Compound & System & Functional & Result \\
\hline
Ge(110), with one H on each top Ge atom & etch step (*Ge)(*GeH)2GeH + HCl(g) → (*GeH)2GeHCl + *GeH (HCl breaking the Ge-Ge back bond), 1.36 nm² cell & r2SCAN+rVV10 & dipole change Δμ per cell along the outward surface normal (TS minus starting surface) 0.01 e Å; Hirshfeld atomic charge q(Cl) of the reacting atom at the TS 0.00 e; Hirshfeld atomic charge q(H) of the reacting atom at the TS 0.03 e; change Δp in the outward component of the cell's electric dipole moment from the starting surface to the final state with products adsorbed -0.15 e Å \\
α-quartz SiO$_2$(0001), fully dehydroxylated, Si–O–Si bridged & etch step (*O)SiF3 + Cl2(g) → *OCl + SiClF3(g) (Cl2 breaking the last Si-O back bond; once the site has reacted with 3 HF), 1.44 nm² cell & r2SCAN+rVV10 & dipole change Δμ per cell along the outward surface normal (TS minus starting surface) 0.28 e Å; shift in the out-of-plane dipole per cell relative to the pre-step surface (positive toward vacuum, after reaction and loss of any volatile product) 0.15 e Å \\